Relaxed structures from a DFT study of Sn on Zn's site at the threading mixed (a+c) dislocation in ZnO (P63mc)

They can include metastable forms and reference structures, such as a clean host or a free molecule. Learned potentials proposed many of the starting structures, and made any amorphous part.

The defect in the dipole's cell (O336SnZn335), relaxed in r2SCAN:
672
Lattice="19.4025 -19.5811 2.2742 19.1206 19.5811 -3.3933 0 0 10.4225" pbc="T T T"
O 21.902 9.297 -1.96
O 17.106 12.088 -2.017
O 23.552 12.127 -1.987
O 15.612 14.954 -1.97
O 20.346 12.1 -1.93
O 18.889 14.909 -1.826
O 22.127 14.927 -1.818
Zn 28.356 7.516 -1.747
Zn 13.816 10.267 -1.663
Zn 26.725 10.266 -1.605
O 17.66 17.709 -1.609
O 20.866 17.712 -1.606
Zn 15.465 13.042 -1.468
Zn 26.899 4.731 -1.363
Zn 25.167 7.484 -1.42
Zn 17.026 10.195 -1.428
Zn 23.518 10.261 -1.385
Zn 25.176 13.068 -1.4
Zn 18.701 7.41 -1.312
Zn 21.961 7.454 -1.279
Zn 20.283 10.224 -1.329
Zn 18.712 13.011 -1.304
Zn 21.957 13.041 -1.282
Zn 17.243 15.813 -1.189
Zn 28.888 2.034 -1.069
Zn 20.526 4.662 -1.106
Zn 23.749 4.679 -1.146
Zn 20.507 15.823 -1.128
Zn 35.719 0.906 -0.974
Zn 32.485 1.234 -0.902
Zn 25.748 1.908 -0.915
Zn 19.267 18.618 -0.894
Zn 19.363 1.904 -0.823
Zn 22.562 1.9 -0.835
O 32.943 4.914 -0.613
Zn 21.337 -0.889 -0.49
Zn 24.532 -0.894 -0.523
Zn 27.704 -0.862 -0.55
O 8.447 1.939 -0.514
O 11.651 1.884 -0.531
Zn 34.583 3.765 -0.438
O 7.213 4.699 -0.285
Zn 26.585 -3.684 -0.175
Zn 13.011 0.56 -0.215
O 31.694 -4.44 -0.141
O 10.549 4.617 -0.124
O 9.026 7.464 -0.082
Zn 29.864 -3.604 0.024
Zn 3.637 0.916 0.03
Zn 6.84 0.933 0.014
Zn 10.024 0.878 0.001
O 29.869 4.84 0.031
O 10.695 10.298 0.056
Zn 28.378 -6.467 0.154
Zn 17.039 -3.735 0.153
Sn 31.511 3.589 0.222
Zn 5.576 3.73 0.248
O 12.307 7.372 0.169
O 28.269 7.554 0.215
Zn 8.828 3.71 0.309
O 13.87 10.288 0.332
O 13.958 4.396 0.353
Zn 7.358 6.533 0.438
O 26.654 10.31 0.362
Zn 31.617 -6.358 0.463
Zn 12.125 3.567 0.518
O 15.474 7.35 0.484
O 25.129 7.487 0.548
O 15.507 13.092 0.522
O 12.342 -4.716 0.644
O 26.865 4.707 0.605
Zn 10.593 6.459 0.606
O 17.058 10.219 0.56
O 23.484 10.286 0.589
O 25.114 13.124 0.573
Zn 15.588 -6.562 0.696
O 33.878 -1.818 0.653
Zn 29.964 6.687 0.659
O 18.725 7.399 0.674
O 21.957 7.445 0.697
O 20.282 10.24 0.65
O 18.719 13.05 0.68
O 21.929 13.082 0.695
O 10.739 -7.471 0.809
O 17.255 4.545 0.775
O 23.753 4.647 0.829
Zn 12.232 9.264 0.795
Zn 28.331 9.408 0.826
O 17.26 15.877 0.803
Zn 33.338 -3.712 0.859
O 28.971 1.945 0.928
O 20.541 4.621 0.879
Zn 13.827 6.317 0.938
O 20.485 15.881 0.855
Zn 14.014 -9.328 0.958
Zn 14.048 -3.922 1.047
O 35.757 0.983 1.011
Zn 13.801 12.178 0.959
O 32.607 1.129 1.122
O 22.593 1.848 1.148
O 25.792 1.855 1.069
Zn 26.789 6.601 1.09
Zn 15.402 9.253 1.071
Zn 25.125 9.355 1.135
O 19.229 18.685 1.086
O 7.585 -7.456 1.192
Zn 12.422 -6.578 1.23
O 9.291 -4.677 1.215
O 30.64 -0.755 1.157
O 16.172 1.718 1.184
O 19.385 1.832 1.163
Zn 28.489 3.832 1.17
Zn 18.661 9.29 1.25
Zn 17.071 12.09 1.205
Zn 15.566 14.929 1.241
Zn 17.081 6.467 1.253
Zn 23.59 6.541 1.326
Zn 21.912 9.325 1.275
Zn 20.334 12.101 1.301
Zn 23.561 12.133 1.251
Zn 10.814 -9.323 1.413
O 27.722 -0.935 1.427
Zn 35.496 -0.938 1.4
Zn 15.585 3.623 1.357
Zn 20.355 6.522 1.374
Zn 18.867 14.883 1.397
Zn 22.112 14.908 1.415
O 6.191 -4.629 1.473
O 11.329 -1.942 1.521
O 21.357 -0.958 1.494
O 24.561 -0.956 1.459
Zn 25.374 3.743 1.477
O 34.515 3.851 1.526
O 14.93 -1.368 1.556
O 18.134 -1.015 1.559
Zn 32.533 -0.809 1.61
Zn 18.907 3.726 1.553
Zn 22.17 3.737 1.579
Zn 17.633 17.659 1.61
Zn 20.84 17.677 1.622
Zn 9.244 -6.562 1.71
O 8.159 -1.817 1.659
O 12.969 0.589 1.74
Zn 30.631 1.191 1.721
Zn 10.941 -3.831 1.769
O 23.367 -3.751 1.782
O 26.631 -3.757 1.819
O 4.954 -1.831 1.752
Zn 27.434 0.988 1.769
Zn 34.219 1.933 1.83
O 20.151 -3.749 1.864
Zn 17.829 0.91 1.926
Zn 21.004 0.948 1.895
Zn 24.214 0.95 1.855
O 20.123 -14.892 2.045
O 23.344 -14.888 1.963
O 21.912 -6.543 2.037
O 25.152 -6.543 2.008
O 29.952 -3.718 2.029
O 3.662 0.96 2.012
O 6.869 0.985 1.993
O 10.043 0.955 1.973
O 21.894 -12.118 2.122
O 25.141 -12.107 2.087
O 23.569 -9.33 2.105
O 26.83 -9.319 2.144
O 28.418 -6.511 2.141
O 16.978 -3.868 2.114
Zn 7.813 -3.707 2.092
Zn 14.853 0.637 2.107
O 20.346 -9.337 2.22
O 18.709 -6.572 2.235
Zn 4.617 -3.718 2.231
Zn 22.974 -1.852 2.207
Zn 26.167 -1.852 2.196
Zn 29.355 -1.811 2.161
O 5.6 3.778 2.232
O 31.433 3.909 2.228
Zn 19.827 -18.694 2.346
O 16.971 -14.824 2.262
O 18.69 -12.087 2.304
Zn 19.779 -1.85 2.274
Zn 13.053 -1.457 2.342
Zn 9.821 -0.971 2.348
O 8.871 3.779 2.299
Zn 16.594 -1.959 2.373
Zn 6.576 -0.918 2.431
O 7.381 6.573 2.421
O 17.136 -9.296 2.499
O 31.68 -6.357 2.466
Zn 21.779 -4.642 2.528
Zn 24.994 -4.635 2.495
Zn 3.352 -0.937 2.478
O 12.208 3.672 2.521
Zn 21.753 -15.882 2.552
O 15.51 -12.018 2.645
Zn 28.27 -4.591 2.618
Zn 33.119 4.756 2.597
O 10.635 6.497 2.593
O 29.857 6.594 2.617
Zn 18.569 -15.904 2.68
Zn 23.527 -13.064 2.685
Zn 25.196 -10.246 2.739
Zn 23.54 -7.447 2.68
Zn 26.772 -7.427 2.719
O 15.499 -6.52 2.66
Zn 18.644 -4.675 2.714
Zn 11.727 1.738 2.688
Zn 2.06 1.851 2.738
Zn 5.269 1.881 2.707
Zn 8.483 1.872 2.718
Zn 20.317 -13.08 2.786
Zn 21.981 -10.269 2.781
Zn 28.437 -10.241 2.838
Zn 20.358 -7.466 2.803
O 12.276 9.269 2.79
O 28.255 9.353 2.792
O 13.928 -9.269 2.922
Zn 30.03 -7.378 2.916
O 13.848 -3.649 2.899
O 33.404 -3.604 2.872
Zn 7.228 4.67 2.94
O 13.882 6.316 2.941
Zn 17.144 -13.032 3.044
Zn 18.785 -10.25 2.978
Zn 31.593 -4.435 3.044
O 13.856 12.177 2.96
O 12.306 -11.987 3.126
Zn 17.178 -7.437 3.102
O 28.399 3.718 3.131
Zn 10.53 4.574 3.088
O 26.707 6.521 3.06
Zn 9.002 7.461 3.137
O 15.444 9.236 3.066
O 25.081 9.317 3.105
O 12.331 -6.484 3.198
Zn 15.511 -4.632 3.204
O 17.117 6.427 3.243
O 18.679 9.272 3.234
O 17.101 12.097 3.196
O 23.55 12.128 3.224
O 15.597 14.981 3.245
Zn 15.611 -10.193 3.333
Zn 30.064 4.764 3.296
O 23.548 6.481 3.3
O 21.9 9.298 3.251
Zn 10.652 10.309 3.271
O 20.344 12.103 3.282
O 10.721 -9.247 3.378
O 35.453 -0.868 3.382
O 15.651 3.545 3.363
O 20.35 6.476 3.355
Zn 12.242 7.363 3.377
O 18.885 14.914 3.385
O 22.125 14.929 3.394
Zn 14.003 -12.878 3.528
O 18.916 3.659 3.543
O 25.313 3.654 3.451
Zn 13.843 4.395 3.534
Zn 28.35 7.521 3.456
Zn 13.817 10.272 3.548
Zn 14.011 -7.429 3.568
O 32.412 -0.68 3.568
O 22.14 3.664 3.56
Zn 26.721 10.269 3.607
O 17.651 17.722 3.596
O 20.862 17.716 3.605
O 9.153 -6.484 3.677
O 10.801 -3.692 3.733
O 30.597 1.27 3.68
Zn 15.415 7.344 3.696
Zn 15.461 13.061 3.74
Zn 12.408 -10.154 3.786
O 24.152 0.865 3.837
O 27.367 0.9 3.756
O 34.2 2.074 3.807
Zn 25.165 7.486 3.792
Zn 17.024 10.202 3.783
Zn 23.516 10.263 3.827
Zn 25.174 13.07 3.811
Zn 12.513 -4.652 3.895
Zn 33.843 -1.902 3.903
O 17.789 0.837 3.903
O 20.959 0.87 3.875
Zn 26.909 4.743 3.852
Zn 18.701 7.412 3.899
Zn 21.961 7.454 3.932
Zn 20.281 10.226 3.882
Zn 18.711 13.015 3.908
Zn 21.955 13.042 3.929
Zn 17.218 4.6 3.984
Zn 17.242 15.823 4.022
Zn 10.836 -7.418 4.058
O 7.723 -3.624 4.064
O 29.281 -1.92 4.144
O 14.774 0.584 4.067
Zn 28.908 2.086 4.137
Zn 20.528 4.663 4.106
Zn 23.756 4.679 4.066
Zn 20.506 15.825 4.083
O 4.562 -3.654 4.208
O 22.925 -1.922 4.186
O 26.125 -1.927 4.175
Zn 35.724 0.894 4.246
Zn 32.522 1.233 4.219
O 19.849 -18.642 4.329
O 19.725 -1.925 4.252
O 12.964 -1.318 4.307
O 9.729 -0.877 4.335
Zn 25.762 1.912 4.298
Zn 19.264 18.62 4.319
Zn 7.627 -7.441 4.438
O 16.593 -2.089 4.351
O 6.504 -0.843 4.411
Zn 30.655 -0.614 4.446
Zn 16.157 1.854 4.394
Zn 19.365 1.904 4.388
Zn 22.567 1.901 4.376
O 21.763 -15.835 4.532
Zn 9.323 -4.702 4.464
O 21.718 -4.688 4.503
O 24.966 -4.675 4.479
O 3.3 -0.872 4.458
O 28.284 -4.626 4.615
O 32.917 4.801 4.562
O 18.558 -15.841 4.656
O 23.53 -13.026 4.663
O 25.201 -10.226 4.718
O 23.517 -7.455 4.657
O 26.788 -7.43 4.704
O 18.546 -4.739 4.68
Zn 6.187 -4.648 4.713
Zn 21.337 -0.887 4.722
Zn 24.531 -0.891 4.69
Zn 27.694 -0.843 4.666
O 2.01 1.908 4.716
O 5.226 1.937 4.687
O 8.446 1.94 4.697
O 11.65 1.885 4.68
O 20.3 -13.042 4.761
O 21.956 -10.251 4.755
O 28.468 -10.223 4.827
O 20.296 -7.48 4.772
Zn 11.248 -2.064 4.763
Zn 14.897 -1.292 4.787
Zn 18.117 -0.906 4.782
Zn 34.573 3.741 4.794
O 18.731 -10.243 4.948
O 30.085 -7.377 4.916
Zn 8.121 -1.868 4.89
O 7.212 4.7 4.927
O 17.101 -13.002 5.013
Zn 23.345 -3.686 5.009
Zn 26.585 -3.675 5.038
Zn 4.925 -1.866 4.982
Zn 13.01 0.561 4.995
Zn 18.269 -17.744 5.1
O 17.083 -7.477 5.069
O 31.697 -4.427 5.073
Zn 20.151 -3.67 5.098
O 10.548 4.617 5.087
O 9.026 7.465 5.129
Zn 23.383 -14.919 5.197
Zn 25.136 -6.49 5.238
O 15.35 -4.746 5.159
Zn 29.867 -3.585 5.228
Zn 3.636 0.917 5.242
Zn 6.839 0.933 5.225
Zn 10.024 0.879 5.213
Zn 20.188 -14.933 5.285
Zn 25.149 -12.107 5.318
O 15.528 -10.218 5.298
Zn 23.579 -9.302 5.34
Zn 21.921 -6.49 5.273
O 29.891 4.783 5.261
O 10.694 10.3 5.267
Zn 21.933 -12.122 5.36
Zn 26.813 -9.293 5.372
Zn 28.38 -6.457 5.367
Zn 17.039 -3.733 5.365
O 12.306 7.372 5.38
O 28.262 7.549 5.42
Zn 17.063 -14.898 5.504
O 13.928 -12.94 5.482
Zn 18.763 -12.108 5.545
Zn 20.385 -9.314 5.462
O 13.901 -7.484 5.532
Zn 18.749 -6.519 5.481
Zn 5.574 3.731 5.459
Zn 8.827 3.711 5.521
O 13.869 10.289 5.543
O 13.958 4.396 5.564
Zn 7.357 6.533 5.649
O 26.658 10.307 5.575
O 12.32 -10.216 5.75
Zn 17.207 -9.308 5.748
Zn 31.618 -6.347 5.674
Zn 12.124 3.568 5.729
Zn 31.606 4.021 5.689
O 15.474 7.35 5.695
O 15.507 13.092 5.729
O 26.871 4.707 5.819
Zn 10.592 6.46 5.817
Zn 29.944 6.657 5.83
O 25.128 7.487 5.761
O 17.058 10.218 5.77
O 23.485 10.285 5.8
O 25.116 13.122 5.784
Zn 15.627 -12.068 5.908
Zn 15.587 -6.555 5.907
O 12.347 -4.708 5.857
O 33.852 -1.755 5.896
O 18.725 7.398 5.885
O 21.957 7.444 5.908
O 20.283 10.24 5.862
O 18.719 13.05 5.891
O 21.929 13.082 5.906
O 10.739 -7.464 6.022
O 17.255 4.544 5.986
O 23.757 4.645 6.04
Zn 12.232 9.265 6.005
Zn 28.333 9.4 6.037
O 17.262 15.879 6.013
Zn 33.328 -3.669 6.082
O 28.963 1.952 6.114
O 20.543 4.619 6.091
Zn 13.827 6.317 6.148
O 20.487 15.881 6.066
Zn 14.015 -9.324 6.168
O 35.718 1.006 6.234
O 32.53 1.34 6.203
Zn 13.8 12.18 6.169
Zn 14.05 -3.905 6.262
O 25.798 1.851 6.281
Zn 26.786 6.599 6.306
Zn 15.402 9.253 6.281
Zn 25.126 9.355 6.346
O 19.235 18.685 6.297
Zn 12.425 -12.057 6.382
O 7.583 -7.453 6.403
Zn 12.423 -6.572 6.441
O 9.29 -4.674 6.427
O 30.633 -0.658 6.387
O 16.172 1.716 6.395
O 19.385 1.83 6.374
O 22.595 1.846 6.359
Zn 28.507 3.825 6.362
Zn 17.071 12.09 6.415
Zn 17.081 6.466 6.464
Zn 23.589 6.538 6.536
Zn 18.661 9.29 6.461
Zn 21.912 9.324 6.486
Zn 20.334 12.1 6.512
Zn 23.562 12.133 6.463
Zn 15.57 14.927 6.451
Zn 10.812 -9.316 6.626
O 27.72 -0.934 6.638
Zn 35.501 -0.922 6.624
Zn 15.585 3.622 6.568
Zn 20.354 6.521 6.585
Zn 18.869 14.883 6.608
Zn 22.113 14.907 6.626
O 6.19 -4.627 6.684
O 11.327 -1.939 6.732
O 21.356 -0.96 6.705
O 24.561 -0.958 6.671
Zn 25.38 3.739 6.685
O 14.926 -1.376 6.767
O 18.132 -1.018 6.771
Zn 32.515 -0.659 6.781
Zn 18.908 3.725 6.764
Zn 22.173 3.735 6.789
O 34.502 3.878 6.759
Zn 17.643 17.657 6.829
Zn 20.844 17.676 6.834
Zn 9.242 -6.559 6.922
O 8.158 -1.816 6.871
Zn 30.66 1.389 6.94
Zn 10.942 -3.829 6.98
O 23.366 -3.752 6.993
O 26.631 -3.755 7.03
O 4.952 -1.829 6.963
O 12.969 0.589 6.95
Zn 27.452 0.992 6.981
Zn 34.168 1.964 7.048
O 18.208 -17.676 7.078
O 20.148 -3.752 7.076
Zn 17.831 0.908 7.138
Zn 21.006 0.947 7.107
Zn 24.219 0.949 7.066
O 23.342 -14.888 7.175
O 21.911 -6.545 7.249
O 25.151 -6.542 7.219
O 29.959 -3.693 7.231
O 3.656 0.962 7.224
O 6.866 0.986 7.204
O 10.043 0.956 7.185
O 20.118 -14.894 7.258
O 21.892 -12.118 7.333
O 25.14 -12.106 7.299
O 23.568 -9.33 7.316
O 16.975 -3.872 7.326
Zn 7.812 -3.705 7.303
Zn 14.854 0.634 7.318
O 20.343 -9.339 7.431
O 26.83 -9.315 7.356
O 18.706 -6.578 7.447
O 28.421 -6.5 7.353
Zn 4.616 -3.717 7.442
Zn 22.974 -1.853 7.419
Zn 26.171 -1.85 7.411
Zn 29.379 -1.77 7.359
O 5.598 3.778 7.443
O 16.956 -14.836 7.472
O 18.686 -12.092 7.513
Zn 19.777 -1.852 7.485
O 31.402 3.745 7.537
O 8.87 3.778 7.51
Zn 19.828 -18.696 7.56
Zn 16.591 -1.963 7.586
Zn 13.048 -1.451 7.556
Zn 9.819 -0.97 7.56
Zn 6.574 -0.918 7.642
O 7.379 6.572 7.632
O 17.129 -9.309 7.713
O 31.679 -6.354 7.677
Zn 21.778 -4.644 7.74
Zn 24.995 -4.634 7.706
Zn 3.35 -0.936 7.69
O 12.207 3.672 7.732
Zn 21.75 -15.882 7.763
Zn 28.281 -4.572 7.827
Zn 33.076 4.719 7.843
O 10.635 6.495 7.804
O 29.854 6.589 7.801
Zn 18.562 -15.906 7.888
Zn 23.527 -13.063 7.896
O 15.506 -12.046 7.871
Zn 25.196 -10.244 7.949
Zn 23.541 -7.446 7.891
Zn 26.776 -7.421 7.928
O 15.497 -6.528 7.871
Zn 18.642 -4.68 7.925
Zn 11.727 1.738 7.9
Zn 2.052 1.852 7.949
Zn 5.266 1.881 7.918
Zn 8.481 1.872 7.929
Zn 20.316 -13.081 7.998
Zn 21.98 -10.269 7.993
Zn 28.436 -10.24 8.049
Zn 20.357 -7.468 8.014
O 12.275 9.266 8.001
O 28.257 9.344 8.003
O 13.926 -9.283 8.133
Zn 30.029 -7.376 8.125
O 13.849 -3.654 8.118
O 33.405 -3.605 8.086
Zn 18.783 -10.255 8.19
Zn 7.227 4.669 8.152
O 13.882 6.315 8.152
O 13.856 12.171 8.17
Zn 17.152 -13.049 8.26
O 12.319 -12.019 8.345
Zn 17.174 -7.447 8.314
Zn 31.589 -4.433 8.251
O 28.375 3.68 8.347
Zn 10.528 4.573 8.299
O 26.713 6.516 8.276
Zn 9.001 7.459 8.349
O 15.445 9.233 8.277
O 25.084 9.314 8.316
O 12.332 -6.491 8.409
Zn 15.509 -4.641 8.416
Zn 30 4.768 8.438
O 18.681 9.268 8.444
Zn 15.604 -10.213 8.548
O 17.116 6.426 8.454
O 23.549 6.48 8.511
Zn 10.652 10.305 8.482
O 10.73 -9.262 8.592
O 35.474 -0.862 8.598
O 15.649 3.544 8.574
O 20.351 6.475 8.566
Zn 12.241 7.361 8.589
Zn 14.004 -12.96 8.699
O 32.466 -0.626 8.746
O 25.301 3.649 8.66
Zn 13.842 4.394 8.745
Zn 14.009 -7.442 8.778
O 18.915 3.658 8.754
O 22.135 3.662 8.77
O 9.158 -6.489 8.889
O 10.802 -3.694 8.944
O 30.522 1.147 8.872
Zn 15.415 7.342 8.908
Zn 12.413 -10.182 8.998
O 24.141 0.86 9.047
O 27.338 0.879 8.971
O 34.181 2.077 9.027
Zn 12.511 -4.659 9.105
Zn 33.853 -1.897 9.082
O 17.788 0.836 9.115
O 20.956 0.868 9.086
Zn 17.217 4.599 9.195
Zn 10.838 -7.429 9.267
O 7.725 -3.627 9.275
O 29.277 -1.955 9.347
O 14.774 0.582 9.278
O 4.563 -3.655 9.42
O 22.924 -1.925 9.398
O 26.123 -1.935 9.39
O 19.834 -18.637 9.543
O 19.725 -1.927 9.463
O 12.963 -1.318 9.519
O 9.73 -0.878 9.546
Zn 7.628 -7.444 9.649
O 16.593 -2.09 9.563
O 6.506 -0.844 9.623
Zn 30.69 -0.687 9.614
Zn 16.155 1.853 9.605
O 21.759 -15.834 9.743
Zn 9.325 -4.706 9.675
O 21.717 -4.69 9.715
O 24.963 -4.679 9.69
O 3.303 -0.872 9.669
O 28.281 -4.637 9.825
O 18.551 -15.836 9.864
O 23.528 -13.027 9.874
O 25.199 -10.229 9.929
O 23.515 -7.458 9.868
O 26.785 -7.435 9.914
O 18.545 -4.741 9.892
Zn 6.188 -4.649 9.925
O 2.011 1.908 9.927
O 5.227 1.937 9.897
O 20.295 -13.041 9.972
O 21.955 -10.252 9.966
O 28.467 -10.226 10.038
O 20.295 -7.482 9.983
Zn 11.248 -2.067 9.974
Zn 14.895 -1.295 10
Zn 18.117 -0.907 9.993
O 30.083 -7.383 10.126
Zn 8.122 -1.87 10.102
O 17.097 -12.998 10.226
O 18.73 -10.244 10.158
Zn 23.344 -3.688 10.219
Zn 4.927 -1.867 10.194
Zn 18.251 -17.737 10.31
O 17.082 -7.485 10.28
Zn 20.15 -3.672 10.309
Zn 23.38 -14.92 10.408
Zn 25.135 -6.494 10.449
O 15.354 -4.753 10.37
Zn 20.183 -14.933 10.495
Zn 25.147 -12.108 10.529
O 15.52 -10.232 10.511
Zn 21.92 -6.492 10.484
Zn 21.93 -12.123 10.571
Zn 23.578 -9.304 10.551
Zn 26.812 -9.297 10.582
Zn 17.06 -14.891 10.717
O 13.9 -12.989 10.664
Zn 20.383 -9.315 10.673
O 13.901 -7.489 10.742
Zn 18.746 -6.523 10.691
Zn 18.759 -12.107 10.76
O 12.322 -10.227 10.962
Zn 17.199 -9.319 10.956
Zn 15.592 -12.093 11.104
Zn 12.426 -12.071 11.587
O 18.211 -17.668 12.286
